DFT results

When the (010) surface of HfO2 (Pca21) (polar orthorhombic structure, axes b < c < a, 20.1 Å slab, with a stepped cut in a cell of 5.24 × 10.10 Å) is calculated with r²SCAN (remark: may be a surface state), the E_vac − E_HOMO is 8.09 eV.
When the reaction MoO2Cl2 → MoO2Cl* + Cl* (dissociative adsorption) on O(2×1)/Mo(110) (θ = 0.50 ML, threefold hollow) (1.12 nm² surface cell) is calculated with r2SCAN+rVV10 (remark: its electronic state is in doubt; other bonds change too), the ΔZPE of the transition state relative to the separated reactants is -0.01 eV.
When the Cu(111)-mediated cleavage SiH₃N(C(CH₃)(NCH(CH₃)₂))(CH(CH₃)₂)_ads → iPr-amd_ads + SiH₃_ads (iPr-amd: N,N'-diisopropylacetamidinate) is calculated with rev-vdW-DF2 (remark: this method missed its lab check; a lower, chelated state may have been missed), the activation barrier relative to the adsorbed reactant is 0.49 eV.
We ran r²SCAN on Ru on Bi's site in Aurivillius-phase SrBi2Ta2O9 (Cmc21) and found that its nearest-neighbor Ru-O distance (charge state +1) is 1.90 Å, its Ru displacement from the ideal lattice site, charge state +1 is 0.47 Å, its nearest-neighbor Ru-O distance (charge state 0) is 1.98 Å, its Ru displacement from the ideal lattice site, charge state 0 is 0.41 Å, its nearest-neighbor Ru-O distance (charge state -1) is 2.00 Å and its Ru displacement from the ideal lattice site, charge state -1 is 0.47 Å.
We ran rev-vdW-DF2 on AlClI* → AlI* + Cl* on the Al-terminated NiAl(100) surface and found that its dTS(Al-Cl), breaking bond is 3.00 Å, its magnitude of the imaginary frequency at the transition state in the rigid-slab approximation is 89 cm-1, its net Bader charge of the adsorbate at the transition state is -1.09 e and its ΔZPE‡ (forward) is -0.01 eV.
We ran HSE06 on Zn on Hf's site near the interface of amorphous HfO2 on amorphous InGa3Zn2O8 (5.6 Å into the amorphous HfO2 from interface 2, at a site bonded to 7 O) (remark: one site in one model; this method missed its lab check) and found that its a_iso (17O, atom with the most spin, q = +1) is -44.6 MHz.
We ran HSE06 on Caᵢ migration in CuAu-I ordered GaInAs₂ (an ordered alloy, path: the lowest for long-range travel within one plane, charge +2) (remark: not checked against measurements) and found that its migration barrier Em is 1.24 eV.
We ran r2SCAN+rVV10 on the band of the Si-O stretch of OH bonded to Si (mixed with the motion of the slab's own bonds; bend of OH bonded to Si; the higher in wavenumber of 2 such; 2 modes per cell) at the reacting site after the step O-H* + SiMe3(OEt) → O-SiMe2(OEt)* + CH4 on low-cristobalite SiO₂(101) (single-silanol coverage: 4.9 nm⁻²) (cell area 1.6 nm²) (remark: the product may have lower forms) and found that its average length of the stretching bonds is 1.618 Å, its k∥ (Cartesian, interatomic, along the bond) is 28.2 eV/Å² and its contribution of the assigned motion to the band is 62 %.
We ran HSE06 ΔSCF on r2SCAN+rVV10 geometries on a surface Ga atom (bonded to 4 O, and to N of the adsorbate; 1.9 Å below the adsorbate-free surface's top heavy atom) beside the adsorbed product of the step OH* + NH3 → NH2* + H2O on hydroxylated β-Ga2O3(010), with 5.8 terminal OH and 5.8 bridging OH per nm² (coverage 0.73 per nm²) (remark: its lab check passed, but had no case like this; the product may have lower forms) and found that its EB(Ga 2p3/2) − EB(substrate Ga 2p3/2) is 0.01 eV.
We ran LAK on r2SCAN geometries on an H atom (neighbours Zn at 1.77 Å (which has 2 O), Zn at 1.80 Å (3 O); nearest O at 2.60 and 2.70 Å) at an O vacancy with one H 2.3 Å away (charge -1; as H on metal; the missing O was bonded to 1 Ga and 3 Zn; the metals nearest to the vacant site are Zn at 1.3 Å, Ga at 1.5 Å, Zn at 2.0 Å, Zn at 2.4 Å and Zn at 3.5 Å) in amorphous Ga-Zn-O with Ga:Zn = 1:5 (remark: such values missed their lab check, which had only other elements; a learned potential made the glass; metals trap two of the electrons, and in HSE06 such forms are almost never as stable as charge +1) and found that its ²H quadrupole coupling C_Q (eQV_zz/h) is -0.030 MHz and its quadrupolar asymmetry is 0.64.
We ran r2SCAN+rVV10 on ZrO₂:Lu (Pca2₁, 6.25% cation-site substitution, 1.56% of O sites vacant for charge balance) (Zr₃₀Lu₂O₆₃ SQS (one configuration), (001) film strained biaxially by 0%, collective polarization reversal, anions crossing the cation planes, Pbcm-mediated) (remark: this method missed its lab check; real films switch at far lower fields) and found that its intrinsic coercive field from the maximum slope of the switching path, forward is 15.6 MV/cm and its intrinsic coercive field for backward switching, from the steepest slope of the energy path is 14.7 MV/cm.
When O-vacancy defect in an a-In-Ta-O film composition of In:Ta = 5:1 (atomic) (per-site values, averaged) is calculated with r²SCAN (remark: a learned potential made the glass; not checked against measurements; the RPA puts such levels lower in energy; single trapped electrons weren't searched, and may be lower in hybrids; some of its traps are shallow in r2SCAN, and may ionise in a larger cell; at some sites another trap is over 1 eV lower), the (0/2+) defect level below the bottom of the conduction band is -0.53 eV and the trap depth below EC of the (+2/0) level, after any downhill migration hop in each charge state is -0.56 eV.